Calculated properties

| Formula | Symmetry | Case | Method | Remark | Result |
|---|---|---|---|---|---|
| sinoite (Si2ON2) | - | N-site P | r²SCAN with HSE06 band edges | further charges may be stable | number of unpaired electrons in the +1 charge state 1; number of unpaired electrons in the 0 charge state 0.00; number of unpaired electrons in the -2 charge state 0.00 |
| Hf7TiO16 | P1 | Ti vacancy | r²SCAN with HSE06 band edges | - | number of unpaired electrons in the -4 charge state 0.00 |
| orthorhombic Sc2W3O12 | - | interstitial W | r²SCAN with HSE06 band edges | further charges may be stable | number of unpaired electrons in the -1 charge state 1 |
| monoclinic Sr2ScSbO6 | - | Sr-site La | r²SCAN with HSE06 band edges | - | number of unpaired electrons in the +1 charge state 0.00; number of unpaired electrons in the 0 charge state 1; number of unpaired electrons in the -1 charge state 0.00 |
| alpha-ZrW2O8 | - | O vacancy, site 4a: 0.48 0.48 0.48 | r²SCAN with HSE06 band edges | further charges may be stable | number of unpaired electrons in the +2 charge state 0.00; number of unpaired electrons in the +1 charge state 1; number of unpaired electrons in the 0 charge state 2 |
| SrY2O4 | Fd-3m | Y vacancy | r²SCAN with HSE06 band edges | - | number of unpaired electrons in the +1 charge state 0.00; number of unpaired electrons in the 0 charge state 1; number of unpaired electrons in the -1 charge state 0.00; number of unpaired electrons in the -2 charge state 1; number of unpaired electrons in the -3 charge state 0.00 |
| CuIn2PS2 | I-4m2 | Cu-site Ni | r²SCAN with HSE06 band edges | - | number of unpaired electrons in the +1 charge state 2; number of unpaired electrons in the 0 charge state 1 |
| Ga4AsP3 | P-43m | Ga-site Mn | r²SCAN with HSE06 band edges | - | number of unpaired electrons in the 0 charge state 4; number of unpaired electrons in the -1 charge state 5 |
| wurtz-kesterite Li2ZnSnSe4 | - | Sn vacancy | r²SCAN with HSE06 band edges | - | number of unpaired electrons in the +2 charge state 0.00; number of unpaired electrons in the +1 charge state 1; number of unpaired electrons in the 0 charge state 0.00; number of unpaired electrons in the -2 charge state 0.00; number of unpaired electrons in the -3 charge state 1 |
| garnet-type Ca3Zn3Te2O12 | - | Zn-site Al | r²SCAN with HSE06 band edges | further charges may be stable | number of unpaired electrons in the +1 charge state 0.00; number of unpaired electrons in the 0 charge state 1 |
| AgMg2InS4 | I-42m | Ag antisite on the Mg site | r²SCAN with HSE06 band edges | - | number of unpaired electrons in the +1 charge state 0.00; number of unpaired electrons in the 0 charge state 1; number of unpaired electrons in the -1 charge state 0.00 |
| Sb2S3 | P-1 | Sb-site Sn, Wyckoff position 2i (0.39, 0.37, 0.83) | r²SCAN+rVV10 with HSE06 band edges | - | number of unpaired electrons in the +1 charge state 0.00; number of unpaired electrons in the 0 charge state 1; number of unpaired electrons in the -1 charge state 0.00 |
| AgCuAl2Te4 | I-42m | Te vacancy | r²SCAN+rVV10 with HSE06 band edges | - | number of unpaired electrons in the 0 charge state 0.00; number of unpaired electrons in the -1 charge state 1 |
| 2H-MoTe2 | P63/mmc | Mo on Te's site | r²SCAN+rVV10 with HSE06 band edges | - | number of unpaired electrons in the +1 charge state 1; number of unpaired electrons in the 0 charge state 2; number of unpaired electrons in the -1 charge state 1 |
| Y3AlO6 | Cmc21 | Cl on O's site, site 4a at 0 0.45 0.71 | r²SCAN with HSE06 band edges | - | number of unpaired electrons in the +1 charge state 0.00; number of unpaired electrons in the 0 charge state 1; number of unpaired electrons in the -1 charge state 0.00 |
| ZnRhF5 | C2/c | F vacancy, at (0, 0.12, 0.25) on a 4e lattice site | r²SCAN with HSE06 band edges | - | number of unpaired electrons in the +1 charge state 0.00; number of unpaired electrons in the 0 charge state 1; number of unpaired electrons in the -1 charge state 0.00 |